First-principles data

compound, symmetry, case, theory, remark, result
InP, F-43m, "ordered alloy with B substituting for 1 of 8 In atoms, electrically neutral F-43m cell of In7BP8, tensile test along [111], fully relaxed apart from the imposed strain", r2SCAN meta-GGA, -, tensile stress (true) at 1% extension 1.19 GPa; tensile stress (true) at 2.5% extension 2.89 GPa; tensile stress (true) at 3.8% extension 4.20 GPa; tensile stress (true) at 4.4% extension 4.76 GPa; tensile stress (true) at 5% extension 5.13 GPa
amorphous InGaZnO4 with 6.9 OH/nm², -, "band of the Hf-O stretch of OH bonded to Hf and In (mixed with the In-O stretch of OH bonded to Hf and In; one mode per cell) at the reacting site after the step O-HfCl3* + H2O → O-HfCl2(OH)* + HCl (earlier: HfCl4 binds at O-H and loses Cl as HCl), 1.2 nm² supercell", DFT (PBEsol), "not checked against measurements; one small patch, and a learned potential made the glass; other bonds also changed, which the equation doesn't show; the product may have lower forms; less sure, as it couples to atoms that were held", out-of-plane IR intensity per cell 17 km/mol
Ni, Fm-3m, "Zr–vacancy defect pair (ZrNi–VNi), at the energy minimum of the migration path", RPBE, this method missed its lab check, relaxation volume 4.9 Å^3
clean wurtzite ZnO(10-10), -, "surface Zn atom (bonded to 3 O, and to N of the adsorbate; 0.1 Å above the adsorbate-free surface's top heavy atom; one of 2 alike) beside the adsorbed product of the step ZrCp(NMe2)3 → Zr(C5H5)(NMe2)2* + NMe2*, adsorption density 0.75 nm⁻²", HSE06 ΔSCF on r2SCAN+rVV10 geometries, "its lab check passed, but had no case like this; the product may have lower forms", zinc 2p3/2 core-electron binding energy shift (ΔCEBE) from the same level in the substrate -0.21 eV
a-In–Ga–Zn–O with cation ratio In:Ga:Zn = 3:2:1, -, "In atom (bonded to 6 O; 2.56 Å from the defect) at interstitial H (charge -1; as a hydroxyl; nearest metals Ga at 2.5 Å, In at 2.6 Å, Zn at 2.6 Å, Zn at 3.0 Å and In at 3.1 Å)", r2SCAN meta-GGA, "such values missed their lab check, which had only other elements; a learned potential made the glass; it may ionize in a larger cell; metals trap two of the electrons, and in HSE06 such forms are almost never as stable as charge +1; includes a lasting rearrangement of the glass", ¹¹⁵In C_Q 120 MHz; EFG asymmetry parameter η 0.88
Ni(tmeda)Cl2 + NH2 → Ni(CH3N(CH2)CH2CH2N(CH3)CH3)Cl2 + NH3 (gas-phase abstraction), -, tmeda: tetramethylethylenediamine, PW6B95-D3(BJ)//ωB97X-D3(BJ), the same calculation in ωB97M-V missed its lab check on transition metals' reaction enthalpies; spin-contaminated, heat of reaction ΔH at 298 K -109.3 kJ mol⁻¹
reaction MoCp2Cl2* → Mo(cyclo[CCHCHCHCH])CpCl2* + H* on Mo(110) precovered with 11.4 O per nm², -, 1.75 nm² surface supercell, r2SCAN+rVV10//rev-vdW-DF2, "the same calculation in rev-vdW-DF2 missed its lab check on clean surfaces' barriers; the layer has a lower arrangement that the search missed; the layer rearranges into a higher form than its reference, and a lower one may exist", "ETS − EIS, with the adsorbed reactant as initial state 1.47 eV"
pristine Pt(111), -, "surface Pt atom (bonded to 9 Pt, and to Cl of the adsorbate; 0.1 Å above the adsorbate-free surface's top heavy atom) beside reacted ClF3 (split into ClF (on Pt) and 2 × F (on Pt)), adsorption density 0.94 nm⁻²", RPBE ΔSCF on r2SCAN+rVV10 geometries, "its lab check passed, but had no case like this; other products may be lower", Pt 4f7/2 core-level binding energy relative to EF (calibrated against one experimental peak) 71.19 eV; platinum 4f7/2 core-electron binding energy shift (ΔCEBE) from the same level in the substrate 0.12 eV
bare TiN(100), -, "Cl atom (in Cl4W; bonded to W, and to Ti of the surface; one of 4 alike) of the adsorbed product of the step WCl5 → WCl4* + Cl*, coverage 0.86 per nm²", r2SCAN ΔSCF on r2SCAN+rVV10 geometries, "its lab check passed, but had no case like this; may be in another magnetic state; the product may have lower forms", Cl 2p3/2 core-level binding energy relative to EF (calibrated against one experimental peak) 199.13 eV
a-In–Ga–Zn–O with cation ratio In:Ga:Zn = 3:1:1, -, "Ga atom (with a share of the trapped electrons; neighbours O at 1.93, 1.94 and 2.00 Å; nearest metal In at 2.66 Å; 2.24 Å from the defect) at an O vacancy holding one H (charge -1; as H on metal; the missing O was bonded to 2 In and 1 Ga; nearest metals In at 2.0 Å, Ga at 2.2 Å, In at 2.3 Å, In at 3.4 Å and Ga at 3.6 Å)", r2SCAN ΔSCF, "not checked against measurements; a learned potential made the glass; metals trap two of the electrons, and in HSE06 such forms are almost never as stable as charge +1; without the cell's charged background, about 0.2 eV higher per unit of positive charge", XPS chemical shift ΔEb of the Ga 2p level relative to its mean in the defect-free film 0.11 eV
RhCl(CO)2 adsorbed on Al/Rh-terminated RhAl(110) precovered with 15.8 Rh per nm², -, 1.01 nm² cell, optB88-vdW//rev-vdW-DF2, the same calculation in rev-vdW-DF2 missed its lab check on clean surfaces; the surface itself rearranges, adsorption energy E_ads (negative = bound) -4.01 eV
rutile SnO2, P4_2/mnm, "Ga–Zn defect pair (GaSn–ZnSn), charge -2, spin 1/2, about Cs symmetry, nucleus: Sn with 6 O at 2.01 to 2.09 Å, 4.74 Å from the atom with the most spin", HSE06 hybrid DFT, -, N↑ − N↓ in the atom's Voronoi cell -0.001 electrons
CuAu-I ordered InGaAs2, P-4m2, "Be on Ga's site next to Si on In's site, In and Ga in alternate (001) planes (the real alloy is mostly random), charge 0, C1 symmetry, local vibrational mode: the 4th highest of 6", r2SCAN meta-GGA, -, KE(defect Si)/KE(mode) 0.78; mode kinetic energy fraction on As at 2.42 Å from the defect Si atom (higher value of 2 such neighbors) 0.06; mode kinetic energy fraction on As at 2.43 Å from the defect's Si 0.06; KE(defect Be)/KE(mode) 0.06; fraction of the mode's kinetic energy on an As atom 2.42 Å from the defect's Si (smaller fraction of 2 such atoms) 0.02; angle between the c axis and the displacement of the defect Si atom 20 degrees
"hydroxylated monoclinic HfO2(001), with 7.6 bridging OH per nm²", -, "band of the bend of OH bonded to two Hf (mixed with the bend of OH bonded to three Hf; the 4th highest in wavenumber of 4 such; one mode per cell) at the reacting site after the step O-H* + HfCl4 → O-HfCl3* + HCl, 1.1 nm² cell", r2SCAN+rVV10, "such values missed their lab check in r2SCAN+rVV10; the product may have lower forms; less sure, as it couples to atoms that were held", harmonic frequency 616 1/cm
amorphous indium-gallium oxide (2:1 In:Ga), -, "O atom (bonded to 3 In and 1 Ga; 2.56 Å from the defect) at an O vacancy holding two H (charge +2; as one H on metal and a hydroxyl; the missing O was bonded to 4 In; nearest metals In at 2.1 Å, In at 2.2 Å, In at 2.5 Å, In at 2.6 Å and Ga at 3.6 Å)", r2SCAN meta-GGA, "not checked against measurements; a learned potential made the glass; without the cell's charged background, about 0.2 eV higher per unit of positive charge; with the core hole its sign may differ", "O 1s XPS binding energy shift (initial-state approximation) referenced to the mean of all O sites in the defect-free film 0.46 eV; O 1s binding energy shift in the initial-state approximation, relative to the same atom without the defect 0.37 eV"
cuprite Cu2O, -, "Cl–N defect pair (ClO–NO), energetically preferred configuration in each charge state", HSE06 hybrid DFT, not checked against measurements, "algebraically smallest eigenvalue of Pij, the elastic dipole tensor, in the 0 charge state (positive if the crystal expands) 9.7 eV; middle principal value of the elastic dipole tensor Pij at q = 0 (positive = expands the crystal) 11.0 eV; largest principal value of the elastic dipole tensor in charge state 0 (positive for lattice expansion) 12.1 eV"
hydroxyl-covered (0001) face of alpha-Al2O3 bearing 15.3 bridged OH groups per square nanometre, -, "V atom (in Cl2OV; bonded to O and 2 Cl, and to 3 O of the surface) of the adsorbed product of the step O-H* + VOCl3 → O-VOCl2* + HCl, adsorption density 0.73 nm⁻²", r2SCAN on r2SCAN+rVV10 geometries, the product may have lower forms, ground-state partial charge on V from Bader analysis 2.15 e
amorphous SiOCN with 11% H (modelled as Si40O40N18C10H14), -, "reaction Si-O + CH3OH → Si-OCH3 + H-O of one molecule with one Si-O bond, at the bond with the lowest transition state found", r2SCAN on r2SCAN+rVV10 geometries, "barely checked against measurements; the glass is a bond-switching model; probably about 0.2 eV too low, to judge by coupled cluster on molecules", reaction barrier measured from the molecule's most stable state beside the bond 0.84 eV
rutile TiO2, P4_2/mnm, "substitutional Ta impurity at the Ti site (TaTi), charge 0, spin 1/2, about C2v symmetry, nucleus: Ti with 6 O at 2.00 to 2.03 Å, with the most spin", r2SCAN on HSE06 geometries, not checked against measurements; the defect's images may have set the spin's place, e²qQ/h of ⁴⁷Ti 16.6 MHz
Ti2CN, I41/amd, "Mn on C's site, an ordered alloy", PBEsol on r2SCAN geometries, not checked against measurements, "heat of solution of manganese (references: bulk Mn, diamond-phase carbon) 5.50 eV"
"(Ge)(O)(Si)Si dangling-bond center, with the DB on the central Si, near the SiO2/Si0.5Ge0.5(001) interface (Si0.5Ge0.5 coherently strained to Si)", -, "0.7 Å into the Si0.5Ge0.5 from interface 2, total charge -1, reaction: Si-H + H in a bond of the channel → bare Si + H2", HSE06 hybrid DFT, one path at one site in one model; the bonds that change differ from those named; the products have a lower arrangement; this method missed its lab check, "energy of the final state relative to the neutral dangling bond alone, H2 in the gas and an electron at the conduction edge of Si0.5Ge0.5 0.67 eV"
c-BN, -, "Be–vacancy defect pair (BeB–VB), energetically preferred configuration in each charge state", r2SCAN meta-GGA, the pair may not be bound; not checked against measurements, "lowest diagonal component of the elastic dipole tensor in its principal axes, for charge state -1 and a Fermi level at the valence band edge (positive if it swells the crystal) 7.5 eV; P2 (principal elastic dipole components ordered P1 ≤ P2 ≤ P3, positive = expansive), q = -1, EF = E_VBM 10.9 eV; P_max(q = -1, EF = E_VBM), largest eigenvalue of the elastic dipole tensor (positive = expansion) 11.7 eV"
SiO2 on Si3N4, -, N atom (bonded to 3 Si at 1.70 to 1.71 Å; 3.3 Å from the defect's centre; 5.6 Å into the amorphous Si3N4 from the other interface) at a Si dangling bond (backed by three N) (charge -1; 6.9 Å into the amorphous Si3N4 from the interface) in a stack, HSE06 hybrid DFT, one small model of the interface, ground-state intrinsic atomic orbital charge q_IAO of N -1.09 e
elementary step HCOOH* → HCO* + OH* on the Ir(211) surface precovered by acetylacetonate (1.6 per nm²), -, "1.82 nm² cell, acac: acetylacetonate", harmonic transition-state theory on r2SCAN+rVV10//rev-vdW-DF2, "the same calculation in rev-vdW-DF2 missed its lab check on clean surfaces' barriers; the layer rearranges into a lower form than its reference; the layer has a lower arrangement that the search missed; counts from the reactant's rearranged layer; the top may be too high, as its layer is in a higher form than the reactant's; the search may have missed a lower arrangement of the layer", log10 of the forward rate coefficient in s⁻¹ at 200 °C 5.2; log10 of the forward rate coefficient in s⁻¹ at 300 °C 6.3; log10 of the forward rate coefficient in s⁻¹ at 400 °C 7.2